Calculated properties

8-formula-unit SrTiO3 perovskite supercell with 6 Ca substituted for Sr and 6 Zr for Ti, one SQS supercell relaxed to zero stress, P1 symmetry by DD-PBE0 on r2SCAN+rVV10 geometries (remark: not checked against measurements) → calculated energy gap 5.16 eV
gaseous AlCl3(PH3), name: trichloro(phosphine)aluminium by G0W0@ωB97X-D3(BJ)//ωB97X-D3(BJ) (remark: not checked against measurements) → binding energy of the occupied level numbered 2 from the HOMO, degenerate sets counted once 11.7 eV, binding energy of the occupied level numbered 3 from the HOMO, degenerate sets counted once 12.0 eV, binding energy of the occupied level numbered 4 from the HOMO, degenerate sets counted once 13.2 eV, binding energy of the occupied level numbered 5 from the HOMO, degenerate sets counted once 13.4 eV, binding energy of the occupied level numbered 6 from the HOMO, degenerate sets counted once 15.5 eV, binding energy of the occupied level numbered 7 from the HOMO, degenerate sets counted once 15.9 eV
SiICH3 on the Si-terminated C49-TiSi2(021) surface (a < c < b) by rev-vdW-DF2 (remark: some starts fell apart, so it may be short-lived) → Bader charge on the adsorbate (net) -0.01 e, work function shift on adsorption at 1 adsorbate per 1.36 nm² -0.22 eV, largest harmonic frequency of the adsorbed species 3033 cm^-1
monoclinic HfO2(-111) hydroxylated to 2.3 bridged and 2.3 terminal OH groups/nm², Ge atom (bonded to 4 Cl, and to 2 O of the surface) of intact adsorbed GeCl4, surface coverage 0.76 nm⁻² by r2SCAN on r2SCAN+rVV10 geometries (remark: at best metastable, as a reacted form is lower) → ground-state QTAIM charge of Ge 2.12 e, Bader charge on Ge in the core-hole state, including the charge of the hole 2.15 e, screening electrons gained by the adsorbate with the core hole (Bader count, which overstates charge transfer) 0.33
gas-phase reaction [Ga(SiH3)3]2 → 2 Ga(SiH3)3 by a collision-limit estimate on r2SCAN-D4//PBE0-D3(BJ) (remark: not checked against measurements) → log₁₀ of the upper-bound high-pressure-limit rate coefficient in s⁻¹ at 200 °C 7.6, log₁₀ of the upper-bound high-pressure-limit rate coefficient in s⁻¹ at 300 °C 9.6, log₁₀ of the upper-bound high-pressure-limit rate coefficient in s⁻¹ at 400 °C 11.1
a Si dangling bond (backed by three C) with As in place of the Si near the interface of nitrided SiO2 on the polar faces of 4H-SiC, 0.7 Å into the 4H-SiC from interface 1, the Si face, (0001), of 4H-SiC against nitrided SiO2 by HISS (remark: one site in one model; shallow levels aren't counted) → most stable defect charge state at the valence-band edge of 4H-SiC 1 e, q(EF = EC), 4H-SiC 0.00 e
amorphous In-Zn oxide (In:Zn = 1:5), Zn atom (neighbours O at 1.89, 1.90 and 1.91 Å; nearest metal Zn at 2.85 Å; 3.72 Å from the defect) at an O vacancy (charge +2; the missing O was bonded to 1 In and 3 Zn; nearest metals Zn at 1.7 Å, Zn at 1.9 Å, Zn at 2.5 Å, In at 2.7 Å and Zn at 3.3 Å) by HSE06 on r2SCAN geometries (remark: such values missed their lab check; a learned potential made the glass; includes a lasting rearrangement of the glass) → ⁶⁷Zn C_Q 52.2 MHz, EFG tensor asymmetry 0.13
Nb4N3 [I4/mmm], Cl bound to the N vacancy, energetically preferred site on the N sublattice by RPBE on rescaled r2SCAN geometries (remark: not checked against measurements; includes the vacancy's move to another kind of site) → log₁₀(N_vac/N_host) for a trapped Cl fraction of 0.5 at T = 100 °C -11.6, log₁₀(N_vac/N_host) for a trapped Cl fraction of 0.5 at T = 400 °C -6.6, log₁₀(N_vac/N_host) for a trapped Cl fraction of 0.5 at T = 800 °C -4.3
one H2O molecule on free-standing monolayer h-BN with a 13-atom hole (the three rings about one B) whose 9 rim atoms each carry one H by rev-vdW-DF2 on r2SCAN+rVV10 geometries (remark: r2SCAN+rVV10 missed its lab check on the few such cases measured) → physisorption binding energy Eb (negative for a bound state) -0.280 eV
dissociation of adsorbed SiHCl3 into adsorbed SiHCl2 and adsorbed Cl on the Si-terminated (021) surface of ZrSi2 (c < a < b setting) by RPBE//rev-vdW-DF2 (remark: the saddle is mainly another motion than the bond's breaking; the reactant is unbound in this method, so this means little) → Ea from the adsorbed reactant 0.54 eV
gas-phase Co(CO)(NO)⁺ production via e⁻ + Co(CO)(NO)(N2) → Co(CO)(NO)⁺ + N2 + 2e⁻ by CCSD(T)//ωB97X-D3(BJ) (remark: not checked against measurements; some of this molecule's thresholds have a large triples correction) → 0 K thermochemical limit for the reaction 8.28 eV
amorphous InGaZnO_x (In/Ga/Zn molar ratio 1/1/2), O atom (neighbours Ga at 1.84 Å (which has 4 O), Zn at 1.89 Å (4 O), In at 2.12 Å (5 O); 2.64 Å from the defect) at interstitial H (charge -1; as H on metal; nearest metals Zn at 1.7 Å, In at 2.0 Å, In at 2.8 Å, Zn at 3.1 Å and Ga at 3.4 Å) by LAK ΔSCF on r2SCAN geometries (remark: not checked against measurements; a learned potential made the glass; usually not the lowest form at this charge; without the cell's charged background, about 0.2 eV higher per unit of positive charge) → O 1s BE shift vs. mean O BE of the defect-free film -0.40 eV